Within r2SCAN meta-GGA, an additional zirconium atom in the amorphous Ti35Al15N50 matrix (relaxed from the largest voids, mean over sites) (remark: this method missed its lab check; a learned potential made the glass; the glass settled further at some sites; single hops understate the barrier to diffusion) is found to have a barrier of the easiest single hop of 2.00 eV. Within PBEsol on r2SCAN geometries, an additional yttrium atom in the amorphous Ni60Nb40 matrix (relaxed from the largest voids, mean over sites) (remark: the same calculation in r2SCAN missed its lab check; a learned potential made the glass; single hops understate the barrier to diffusion) is found to have a barrier of the easiest single hop of 1.90 eV. Within PBEsol on r2SCAN geometries, an additional germanium atom in the amorphous Ti35Al15N50 matrix (relaxed from the largest voids, mean over sites) (remark: the same calculation in r2SCAN missed its lab check; a learned potential made the glass; single hops understate the barrier to diffusion) is found to have a barrier of the easiest single hop of 1.57 eV and a solution energy at the easiest hop's saddle (against bulk Ge) of 2.77 eV. Within PBEsol on r2SCAN geometries, an extra W atom in amorphous Mo2C (relaxed from the largest voids, mean over sites) (remark: the same calculation in r2SCAN missed its lab check; a learned potential made the glass; other atoms move most in some hops; some hops end in hardly any well; single hops understate the barrier to diffusion) is found to have a barrier of the easiest single hop of 2.35 eV and a solution energy at the easiest hop's saddle (against bulk W) of 3.57 eV. Within RPBE on r2SCAN geometries, an additional platinum atom in the amorphous Cu50Zr50 matrix (relaxed from the largest voids, mean over sites) (remark: the same calculation in r2SCAN missed its lab check; a learned potential made the glass; other atoms move most in some hops; single hops understate the barrier to diffusion) is found to have a barrier of the easiest single hop of 0.83 eV. Within PBEsol on r2SCAN geometries, an extra P atom in amorphous Mo2C (relaxed from the largest voids, mean over sites) (remark: the same calculation in r2SCAN missed its lab check; a learned potential made the glass; single hops understate the barrier to diffusion) is found to have a barrier of the easiest single hop of 1.41 eV and a solution energy at the easiest hop's saddle (against bulk P) of 0.88 eV. Within r2SCAN meta-GGA, an additional platinum atom in the amorphous MoN matrix (relaxed from the largest voids, mean over sites) (remark: this method missed its lab check; a learned potential made the glass; other atoms move most in some hops; single hops understate the barrier to diffusion) is found to have a barrier of the easiest single hop of 1.49 eV. Within RPBE on r2SCAN geometries, an extra Mg atom in amorphous Pd80Si20 (relaxed from the largest voids, mean over sites) (remark: the same calculation in r2SCAN missed its lab check; a learned potential made the glass; other atoms move most in some hops; single hops understate the barrier to diffusion) is found to have a barrier of the easiest single hop of 0.81 eV. an additional silver atom in the amorphous Ru46W28N26 matrix (relaxed from the largest voids, mean over sites) was studied in r2SCAN meta-GGA (remark: this method missed its lab check; a learned potential made the glass; the glass settled further at some sites; single hops understate the barrier to diffusion), where its barrier of the easiest single hop equals 2.03 eV and its solution energy at the easiest hop's saddle (against bulk Ag) equals 3.25 eV.